DFT results

At the r²SCAN+rVV10 level, the (0 0 1) surface of anhydrite (CaO4S) (space group Cmcm) shows a surface energy per unit area of 0.55 J/m2. According to r2SCAN meta-GGA, YCu4Si3 (space group P4/mmm) has a spin polarization P of the electric current (P < 0 for minority spin) of 0.00 %, an ω_p,min over all directions of 5.27 eV, a plasma frequency maximized over polarization directions of 6.40 eV, a product of bulk resistivity and electron mean free path of 11.9 10⁻¹⁶ Ω m², a best-axis ρλ product of 10.8 10⁻¹⁶ Ω m² and a resistivity scaling figure of merit ρ_0 × λ (worst axis) of 14.6 10⁻¹⁶ Ω m². At the r2SCAN meta-GGA level, Pd7Ti3(2 0 1) (space group C2/m) shows a work function φ of 4.49 eV. According to r²SCAN+rVV10, Ga5Sb3Te3 (space group Pmm2) has a shear modulus of 24 GPa and a Young's modulus E of 61 GPa. Experiment gives CTi (Fm-3m) a mean surface energy of 1.19 J/m² (face). At the r2SCAN meta-GGA level, cubic CTi(1 0 0) shows a surface energy per unit area of 1.78 J/m2. At the r2SCAN meta-GGA level, Au5Pm(1 1 0) (space group F-43m) shows a work function φ of 4.50 eV. According to r²SCAN+rVV10, BiF40Sb7(1 -1 1) (space group P-1) has a surface energy per unit area of 0.14 J/m2. According to HSE06 hybrid DFT, Ca2InTaO6 (space group P21/c) has a minimum direct CB1–CB2 splitting near the CBM (HSE06, up to 5 eV) of 0.09 eV.